DFT results

Within rev-vdW-DF2, an ordered monolayer of the phosphonic acid C6H7O3P (R-PO(OH)2 → RPO3* + H2, R = phenyl) on bare Cu(100) (3.94 molecules per nm², 2 per cell) (remark: this kind of calculation missed its lab check; such changes were mostly too negative) is found to have a ΔWF upon coating of -0.25 eV.